Formula, Theory, Remark, Calculated bandgap energy with band tails omitted [eV]
"melt-quenched amorphous germanium-silicon-tellurium-selenium (21 at.% Ge, 9 at.% Si, 24.5 at.% Te and 45.5 at.% Se)", hybrid DFT (HSE06), a learned potential made the glass, 1.863
"melt-quenched amorphous germanium-silicon-selenium (22 at.% Ge, 15 at.% Si and 63 at.% Se)", hybrid DFT (HSE06), a learned potential made the glass, 2.314
"melt-quenched amorphous gallium-germanium-tellurium (14 at.% Ga, 29 at.% Ge and 57 at.% Te)", hybrid DFT (HSE06), a learned potential made the glass, 1.311
"melt-quenched amorphous germanium-arsenic-tellurium-selenium (6 at.% Ge, 12 at.% As, 50.8 at.% Te and 31.2 at.% Se)", hybrid DFT (HSE06), a learned potential made the glass, 1.496
melt-quenched amorphous germanium-tellurium (26 at.% Ge and 74 at.% Te), hybrid DFT (HSE06), a learned potential made the glass, 1.289
"melt-quenched amorphous gallium-silicon-arsenic-tellurium-selenium (8 at.% Ga, 5 at.% Si, 47 at.% As, 8 at.% Te and 32 at.% Se)", r²SCAN+D3, a learned potential made the glass, 1.472
"melt-quenched amorphous germanium-silicon-selenium (9 at.% Ge, 14 at.% Si and 77 at.% Se)", hybrid DFT (HSE06), a learned potential made the glass, 2.595
"melt-quenched amorphous germanium-antimony-tellurium-selenium (9 at.% Ge, 9 at.% Sb, 50.8 at.% Te and 31.2 at.% Se)", hybrid DFT (HSE06), a learned potential made the glass, 1.437